NbNiSeTe [Pmna, orthorhombic] by r2SCAN+rVV10 -> Ni–Se nearest-neighbor distance 2.40 Å, Ni–Te nearest-neighbor distance 2.58 Å, Nb–Se nearest-neighbor distance 2.62 Å
CrKMgSe$_{3}$ [P2$_{1}$/m, monoclinic] by r2SCAN+rVV10 -> Mg–Se nearest-neighbor distance 2.46 Å, Cr–Se nearest-neighbor distance 2.48 Å, K–Se nearest-neighbor distance 3.25 Å
Pd4AuZn5 [P4/mmm] by r2SCAN -> Pd–Zn nearest-neighbor distance 2.63 Å, Au–Zn nearest-neighbor distance 2.76 Å
K3NaZn2Ge2 [Pm] by r2SCAN -> Zn–Ge nearest-neighbor distance 2.40 Å, Na–Ge nearest-neighbor distance 3.24 Å, K–Ge nearest-neighbor distance 3.42 Å, nearest-neighbour K–K distance 3.46 Å, K–Na nearest-neighbor distance 3.48 Å
Cl$_{4}$MgMn [R$\bar{3}$m, rhombohedral] by r2SCAN+U+rVV10 -> Mg–Cl nearest-neighbor distance 2.51 Å, Mn–Cl nearest-neighbor distance 2.54 Å
GeSbSe$_{2}$Y$_{4}$ [P2/m, monoclinic] by r2SCAN+rVV10 -> Y–Ge nearest-neighbor distance 2.87 Å, Y–Se nearest-neighbor distance 2.92 Å, Y–Sb nearest-neighbor distance 2.99 Å
Ti3MnGa2C2 [P3m1] by r2SCAN -> Mn–C nearest-neighbor distance 2.00 Å, Ti–C nearest-neighbor distance 2.10 Å, Mn–Ga nearest-neighbor distance 2.70 Å, Ti–Ga nearest-neighbor distance 2.79 Å
Ca5Cu [C2/m] by r2SCAN -> Ca–Cu nearest-neighbor distance 2.97 Å, nearest-neighbour Ca–Ca distance 3.55 Å
As$_{2}$Mn$_{3}$Ni [Pmc2$_{1}$, orthorhombic] by r2SCAN -> Ni–As nearest-neighbor distance 2.38 Å, Mn–As nearest-neighbor distance 2.43 Å
PuP2H8Cl6 [Fm-3m] by r2SCAN+rVV10 -> P–H nearest-neighbor distance 1.40 Å, Pu–Cl nearest-neighbor distance 2.59 Å
CoGaMg [Pmmm, orthorhombic] by r2SCAN -> Co–Ga nearest-neighbor distance 2.40 Å, Mg–Co nearest-neighbor distance 2.66 Å
Pt$_{2}$Ti [Immm, orthorhombic] by r2SCAN -> Ti–Pt nearest-neighbor distance 2.72 Å
BiCl$_{6}$InSn [P$\bar{3}$1c, trigonal] by r2SCAN+rVV10 -> Bi–Cl nearest-neighbor distance 2.73 Å, Sn–Cl nearest-neighbor distance 2.85 Å, In–Cl nearest-neighbor distance 3.12 Å
Co3Sn2 [R-3m] by r2SCAN -> nearest-neighbour Co–Co distance 2.57 Å, Co–Sn nearest-neighbor distance 2.65 Å
TaFeIrGa [F-43m] by r2SCAN -> Fe–Ga nearest-neighbor distance 2.65 Å, Ta–Fe nearest-neighbor distance 2.65 Å, Ta–Ir nearest-neighbor distance 2.65 Å
Cu$_{3}$Ga$_{2}$Y$_{2}$ [C2/m, monoclinic] by r2SCAN -> nearest-neighbour Cu–Cu distance 2.46 Å, Cu–Ga nearest-neighbor distance 2.50 Å, Y–Cu nearest-neighbor distance 2.90 Å
Cu$_{3}$NiSr [Cmcm, orthorhombic] by r2SCAN -> nearest-neighbour Cu–Cu distance 2.39 Å, nearest-neighbour Ni–Ni distance 2.39 Å, Sr–Cu nearest-neighbor distance 3.01 Å
quadruple perovskite CaCu3Fe4O12 [Im-3] by r2SCAN+U -> Cu–O nearest-neighbor distance 1.86 Å, Fe–O nearest-neighbor distance 1.98 Å, Ca–O nearest-neighbor distance 2.61 Å
monoclinic Eu$_{2}$O$_{4}$Si by r2SCAN -> Si–O nearest-neighbor distance 1.62 Å, Eu–O nearest-neighbor distance 2.39 Å
LiFePO4 [Pnma] by r2SCAN+U -> P–O nearest-neighbor distance 1.52 Å, Fe–O nearest-neighbor distance 2.06 Å, Li–O nearest-neighbor distance 2.08 Å
scolecite (CaAl$_{2}$Si$_{3}$O$_{10}$·3H$_{2}$O) by r2SCAN -> H–O nearest-neighbor distance 0.96 Å, Si–O nearest-neighbor distance 1.60 Å, Al–O nearest-neighbor distance 1.74 Å, Ca–O nearest-neighbor distance 2.31 Å
AsBaBrYb [R3m, rhombohedral] by r2SCAN+rVV10 -> Yb–As nearest-neighbor distance 2.90 Å, Ba–As nearest-neighbor distance 3.18 Å, Yb–Br nearest-neighbor distance 3.18 Å
HfMgPtRu [F$\bar{4}$3m, cubic] by r2SCAN -> Hf–Ru nearest-neighbor distance 2.76 Å, Mg–Pt nearest-neighbor distance 2.76 Å, Mg–Ru nearest-neighbor distance 2.76 Å
Rb2CeCl6 [P-3m1] by r2SCAN+rVV10 -> Ce–Cl nearest-neighbor distance 2.62 Å, Rb–Cl nearest-neighbor distance 3.51 Å